Simulation summary

We ran optB88-vdW on ordered In0.4Ga0.6As(11-20) surface (R3m, rhombohedral) (6.2 Å film) (remark: doubtful: it includes the strain energy of another functional's geometry) and found that its surface formation energy is 0.64 J/m².

When a (110) slab of tiemannite (HgSe) (11.1 Å film) is calculated with SevenNet-l3i5 (machine-learned potential), the surface formation energy is 0.13 J/m².

When a (110) slab of titanium sulfide (TiS2) (Pca2_1, orthorhombic) (12.7 Å film) is calculated with DFT-r2SCAN, the surface formation energy is 0.35 J/m².

When ordered NiGe0.5Si0.5(010) surface (Pmc2_1, orthorhombic) (5.6 Å film) is calculated with DFT-r2SCAN (remark: doubtful: it includes the strain energy of another functional's geometry), the surface formation energy is 2.13 J/m².

When a (110) slab of tantalum titanium carbide (TaTiC2) (P4/mmm, tetragonal) (4.4 Å film) is calculated with DFT-PBE, the surface formation energy is 1.77 J/m².

When the (11-20) surface of GaAl2P3 (P3m1) (3.9 Å film) is calculated with PET-OMat-S (machine-learned potential), the surface formation energy is 0.67 J/m².

We ran PET-MAD-S 1.6 (machine-learned potential) on the (001) surface of rock-salt PbS (Fm-3m) (11.7 Å film) and found that its surface formation energy is 0.16 J/m².

When ordered InP0.6Sb0.4(100) surface (Imm2, orthorhombic) (4.3 Å film) is calculated with r2SCAN+D3(BJ) (remark: doubtful: it includes the strain energy of another functional's geometry), the surface formation energy is 0.56 J/m².

We ran PET-MAD-S 1.6 (machine-learned potential) on a (11-20) slab of zinc indium aluminum oxide (ZnInAlO4) (R3m, rhombohedral) (8.2 Å film) and found that its surface formation energy is 1.31 J/m².

We ran PET-OMat-S (machine-learned potential) on a (101) slab of platinum silicide (PtSi4) (P4/nbm, tetragonal) (5.4 Å film) and found that its surface formation energy is 0.86 J/m².

We ran SevenNet-l3i5 (machine-learned potential) on the (110) surface of GeSiO4 (C2221) (14.9 Å film) and found that its surface formation energy is 0.89 J/m².

When Zn3Cd3TeS2Se3(10-10) surface (P31m, trigonal) (18.9 Å film) is calculated with PET-OMAD-S (machine-learned potential), the surface formation energy is 0.31 J/m².

When a (110) slab of cesium lithium chloride (CsLi2Cl3) (Cmcm, orthorhombic) (21.9 Å film) is calculated with DFT-PBEsol, the surface formation energy is 0.09 J/m².

We ran PET-MAD-S 1.6 (machine-learned potential) on L10 PtPd(101) surface (4.6 Å film) and found that its surface formation energy is 1.70 J/m².

When a (001) slab of titanium oxide (Ti3O5) (Cmcm, orthorhombic) (9.7 Å film) is calculated with DFT-r2SCAN (remark: doubtful: it includes the strain energy of another functional's geometry), the surface formation energy is 1.19 J/m².

We ran PET-OMat-S (machine-learned potential) on L12 Al3Sc(111) surface (Pm-3m, cubic) (14.1 Å film) and found that its surface formation energy is 1.13 J/m².